DFT results

NbVC₂ (P-6m2)
functional: DFT (r2SCAN)
E_f: -0.48 eV per atom

GaBPSb (I2₁2₁2₁)
functional: DFT-LDA
remark: doubtful: the gap is so narrow that the bands may be crossed or inverted
computed direct band gap: 0.169 eV

Nb₃TaSe₂ (P4mm)
functional: LDA (VWN)
computed energy gap: 0.00 eV

Ag₆N₂O₆SeS (R3)
functional: hybrid DFT (HSE06)
computed energy gap: 2.36 eV

ScZnAlO4 (Imma)
functional: G0W0+BSE
n(589 nm) with excitonic effects: 1.948

CdIrCa₂C (P4/mmm)
functional: DFT (r2SCAN)
E_f: -0.40 eV per atom

Y₂InScN₄ (C2/m)
functional: vdW-DF-cx
mh* (harmonic average over directions): 0.655 m_0

Cu₄SSeTe₂ (P3m1), ε_biax = +3% in the (10-10) plane
functional: DFT (PBEsol)
DOS within ~0.2 eV of EF: 0.702 states/eV per atom
energy relative to the unstrained structure: 6.598 meV per atom
average in-plane normal stress (+ tensile, − compressive): 1.666 GPa

Mg₂SiGeN₄ (Pc)
functional: PET-MAD-S 1.6 (machine-learned potential)
G_VRH: 101.4 GPa
Hill Young's modulus EH: 252.9 GPa
max. Γ phonon freq. (computed cell): 879.8 cm^-1
alloy formation enthalpy from the Pna21 parent compounds MgSiN₂ and MgGeN₂: 0.732 meV per atom
isotropic Poisson ratio (VRH): 0.247
longitudinal sound velocity vl (polycrystalline): 8.899 km/s

Ga₂MgSe₄ (R-3m)
functional: rev-vdW-DF2
bulk modulus K: 34 GPa

Rh5Ru (P4/mmm)
functional: DFT (PBEsol)
DOS within ~0.2 eV of EF: 1.165 states/eV per atom
G_VRH: 183.8 GPa
Hill Young's modulus EH: 458.9 GPa
C11: 576.8 GPa
C12: 127.3 GPa
C13: 208.5 GPa

CuAsTe (P-3m1)
functional: optB86b-vdW
E_f: 0.05 eV per atom

PbPdF₆ (R-3m)
functional: hybrid DFT (HSE06)
computed energy gap: 3.22 eV

Sr₂CAs₂ClBr (Cm), uniaxial ε_[010] = -1.5%, ε⊥ = 0
functional: DFT (PBEsol)
energy relative to the unstrained structure: 0.734 meV per atom
axial stress under uniaxial loading (tensile positive): -0.558 GPa

CuCo₂Ti₃ (P4/mmm), ε_biax = +1.5% in the (001) plane
functional: DFT (PBEsol)
remark: without LO-TO splitting
highest Γ-point phonon frequency: 292 cm^-1

PtNb₂Ta₂ (Cm), +1.2% uniaxial deformation along [010]
functional: HISS
DOS within ~0.2 eV of EF: 0.572 states/eV per atom
energy relative to the unstrained structure: 1.142 meV per atom
axial stress under uniaxial loading (tensile positive): 2.049 GPa